Computed values

Compound  Symmetry  Method  Result
MgPt2Zn  I4/mmm  r²SCAN  elastic tensor component C11 241 GPa; elastic tensor component C12 129 GPa; elastic tensor component C13 140 GPa; elastic tensor component C33 194 GPa; elastic tensor component C44 87.9 GPa; elastic tensor component C66 107 GPa
monoclinic Mn1 Te3 Zr1  P21/m  r2SCAN+rVV10  maximum spin moment within an atomic sphere 4.34 μ_B